Computed values

The recoil ejection of S from the surface of copper (110) (clean starting surface, added sulfur coverage 11.2 nm⁻²) (individual trajectory of sulfur recoiling perpendicularly outward from the very top of the slab, initial kinetic energy 6.542 eV, 4 S–Cu bonds to the surface, 0 K, 0.72 nm² cell) was studied in r2SCAN molecular dynamics, where its force pulling the S back (at 104.25 fs) equals 0.20 eV/Å.